compound  symmetry  functional  magnetic moment per atom [μ_B/atom]
Mg2V2O7  No. 15  r²SCAN  0.00
PtThS2  P3m1  rev-vdW-DF2  0.00
NaGeSbO5  No. 15  r²SCAN  0.00
ScNbO4  No. 88  r²SCAN  0.00